Calculated properties

* tetragonal CsFeO2 [#122], transition: Néel: r2SCAN fit to orders paramagnetic Curie temperature θp by total-energy mapping of magnetic orders -2151 K, magnon bandwidth W from a fit to the energies of magnetic configurations 197 meV, magnon velocity vm by energy-mapping analysis 62.7 km/s